We ran r²SCAN+rVV10 on bis(diethylamino)silane adsorbed on clean Cu(111) (1.48 nm² surface unit cell) and found that its shortest distance from the molecule's Si to the surface's Cu is 2.33 Å, its shortest distance from the molecule's H to the surface's Cu is 1.62 Å, its shortest distance from the molecule's N to the surface's Cu is 2.26 Å, its elongation of the molecule's most stretched Si-H bond on adsorption is 11 % and its net Bader charge of the adsorbed molecule is -0.02 e.